Simulation summary

The (001) surface of CoCu2Al4 (C2/m) (8.0 Å film) was studied in HSE, where its work function φ equals 3.95 eV.
Within GAM, the (100) face of Fe₄Pd₅ (I4/mmm) (8.0 Å thick film) is found to have a work function φ of 4.31 eV.
Within HSE, the (110) face of BaPdZn₂ (Cmcm) (11.8 Å thick film) is found to have a work function φ of 3.43 eV.
Within HISS+SOC, the (100) surface of Sc3Pt2Al (Immm) (7.1 Å film) is found to have a work function φ of 3.49 eV.
A (100)-cut slab of InSnBi (~9 Å thick, outermost In replaced by Au) was studied in vdW-DF, where its work function φ equals 4.15 eV.
Within r²SCAN+D3(BJ), the (001) surface of Sc2NO (C2/c) (4.4 Å film) is found to have a work function φ of 2.41 eV.
Within HSE, the (101) face of Pt₄NiAg (P4/mmm) (8.0 Å thick film) is found to have a work function φ of 4.88 eV.
Within r²SCAN+rVV10, the (110) face of Hf₅Ru₄Ni (P4/mmm) (9.0 Å thick film) is found to have a work function φ of 4.44 eV.